Computed values

We ran r2SCAN on the (021) surface of Cs2IrOCl5 (Cmcm) and found that its IP is 5.77 eV.
When the (100) surface of Bi2OS2 (C2/m) is calculated with r2SCAN+rVV10, the IP is 5.44 eV.
We ran r2SCAN+rVV10 on the (010) facet of β-SnS (Cmcm) and found that its IP is 4.33 eV. When SnS (Pnma) is measured, the ionisation energy is 4.71 eV (single crystal, 300 K, XPS).
We ran r2SCAN on the (0001) surface of BaSb2O6 (P-31m) and found that its IP is 4.65 eV.